{"compound": "monoclinic HfO2", "space_group": "P21/c", "system": "interstitial Ti, net spin 0 μB at charge 0 and 1 μB at charge -1", "method": "r2SCAN", "remark": "the spin is unsure; a lower electronic state was found; from an extrapolated curve; such values missed their lab check", "structural relaxation energy of the q = -1 state from the atomic positions of the q = 0 state [eV]": 1.00, "Huang–Rhys factor S for relaxation in charge state -1 from the geometry of charge state 0": 38}